[GGA-PBEsol] ordered InTe0.125S0.25Se0.625, V_In (q = 0) (site 1 of 8) in a sheet, 32-site supercell (remark: doubtful): work function = 5.43 eV
[HSE12s] TiLaGe in P4/nmm, No. 129, (1 0 0) slab, film 6.2 angstroms in thickness (remark: doubtful): work function = 3.28 eV
[BEEF-vdW] Mo2O3, (10-11) film, about 10 Å thick, with S for the outermost O: work function = 5.79 eV
[GGA-PBEsol] VTiO4 in Pmma, No. 51, (1 0 0) slab, film 7.6 angstroms in thickness: work function = 4.85 eV
[BEEF-vdW] SnCuAg in I4/mmm, No. 139, (1 0 0) slab, film 4.1 angstroms in thickness: work function = 4.41 eV
[GGA-PBEsol] BaPtTe in P63/mmc, (11-20) surface, 4.6 Å film: work function = 2.85 eV
[HSE] Al2ScSi in I-4m2, No. 119, (1 0 0) slab, film 3.9 angstroms in thickness: work function = 3.94 eV
[GGA-PBEsol] MnSi2, (001) film, about 15 Å thick, with Sn for the outermost Si: work function = 4.81 eV